Calculated properties

According to PET-OMAD-S+D3(BJ) (machine-learned potential), KGaTe2 (I-42d) (remark: doubtful: it relaxed to a cell whose proportions differ from the given one's by over 8%) has a volume per atom of 32.5 Å3/atom.

According to r2SCAN+rVV10, Pb2Hg4SSe5 (P3m1) has a volume per atom of 31.3 Å3/atom.